Calculated properties

r2SCAN gives neutral V<sub>O</sub> in orthorhombic BBe<sub>2</sub>LiO<sub>4</sub> (space group Pnma) a change of the net moment by a vacancy of 0.00 μB.